| Compound | System | Functional | Remark | Result |
|---|---|---|---|---|
| alpha-quartz SiO2 | C-O pair (C_Si–O_i), charge +1, spin 1/2, about C1 symmetry, nucleus: O with 1 O at 1.33 Å and 1 Si at 1.71 Å, 1.33 Å from the atom with the most spin | r2SCAN on HSE06 geometries | in a test radical the isotropic part was over 25% off the all-electron value | a_iso(¹⁷O) -39.4 MHz; anisotropic ¹⁷O hyperfine coupling constant b (A∥ = a + 2b) -49.7 MHz |
| baddeleyite-type HfO2 | substitutional W impurity at the Hf site (WHf), charge +1, spin 1/2, about C1 symmetry, nucleus: O with 1 W at 1.91 Å and 2 Hf at 2.15 to 2.19 Å, 1.91 Å from the atom with the most spin | r2SCAN on HSE06 geometries | in a test radical the isotropic part was over 25% off the all-electron value | a_iso(¹⁷O) -0.12 MHz; anisotropic ¹⁷O hyperfine coupling constant b (A∥ = a + 2b) -5.83 MHz |
| α-Al2O3 | O self-interstitial (O_i), charge +2, spin 1, about C1 symmetry, nucleus: O with 1 O at 1.33 Å and 3 Al at 1.88 to 2.18 Å, 1.33 Å from the atom with the most spin | PBEsol on HSE06 geometries | a lower, rearranged state exists; the ground state is unsure | a_iso(¹⁷O) -6.35 MHz; anisotropic ¹⁷O hyperfine coupling constant b (A∥ = a + 2b) -15.5 MHz; electric quadrupole interaction constant eQV_zz/h of O-17 -14.1 MHz; net unpaired spin inside the atomic Voronoi polyhedron 0.260 electrons |